Calculated properties

monoclinic HfO₂, Ca–S defect pair (CaHf–SO), charge -1, spin 1/2, on the O site with 3 Hf at a mean 2.08 Å, about C1 symmetry, nucleus: Ca with 6 O at 2.19 to 2.40 Å and 1 S at 2.90 Å, part of the defect, 2.9 Å from the atom with the most spin
functional: DD-PBE0 on HSE06 geometries
remark: this charge is never the stable one
calcium-43 NQCC: -3.46 MHz
atomic spin population (Voronoi partitioning): 0.018 electrons